## an O vacancy with added N near the interface of amorphous Al2O3 on amorphous InGaZn4O7, 1.0 Å into the amorphous InGaZn4O7 from interface 1
HSE06 hybrid DFT results
remark: one site in one model; a metastable level; this method missed its lab check
(0/-1) charge transition level above the a-InGaZn4O7 VBM: 1.25 eV